DFT results

| crystal | case | functional | remark | result |
|---|---|---|---|---|
| Te-doped GaN (P63mc, 6.25% of N sites substituted, 2.7×10²¹ cm⁻³) | periodically repeated neutral dopants, lattice constants fixed at the undoped r2SCAN values, no SOC | HSE06 on r²SCAN geometries | not checked against measurements; its carriers are neither clearly free nor bound; the valence band edge is ill-defined | calculated centre of gravity of the impurity band in the band gap above the top of the valence band 0.70 eV; calculated low-energy edge of the impurity band in the forbidden gap, measured from the VB top -0.08 eV; calculated upper edge of the in-gap impurity band relative to the VBM 1.27 eV; electron filling of the in-gap dopant band 100 %; dopant (Te) contribution to the in-gap defect band 41 %; in-gap IB weight on the NN atoms of Te 15 % |
| amorphous In-Ga-Zn-O (In:Ga:Zn = 5:1:6) | 36 Zn atoms, no defects, quench #3 | r²SCAN with semicore states | such values missed their lab check; a learned potential made the glass | mean absolute ⁶⁷Zn quadrupolar coupling constant C_Q over all sites 21.3 MHz; mean absolute value of C_Q (e²qQ/h) for ⁶⁷Zn in the 29 ZnO4 polyhedra 21.0 MHz; mean absolute value of C_Q (e²qQ/h) for ⁶⁷Zn in the 7 ZnO5 polyhedra 22.4 MHz |